Calculations on SiCl2 adsorbed on Ru/Si-terminated CsCl-type RuSi(110) with rev-vdW-DF2 yield a shortest Si–Ru bond length between adsorbate and surface of 2.42 Å, a nearest-neighbour distance from adsorbate Si to surface Si of 2.91 Å and a r(Cl–Si) within the adsorbate of 2.09 Å. With rev-vdW-DF2, we obtain for SiH₂I₂/Ru(0001), clean surface (coverage 0.99 per nm², reacted: split into Si (on Ru), 2 × H (on Ru) and 2 × I (on Ru), 2 Si-H and 2 I-Si bonds opened) a shortest bond from adsorbate Si to surface Ru of 2.33 Å.